1. InGaZnO4 in the amorphous phase, O atom (bonded to 1 In, 1 Ga and 1 Zn at 1.82 to 2.10 Å) (the lower in coupling of 2 such), pristine structure from quench run 5: r2SCAN meta-GGA (remark: such values missed their lab check; a learned potential made the glass) oxygen-17 quadrupolar coupling C_Q 5.69 MHz, η (EFG) 0.52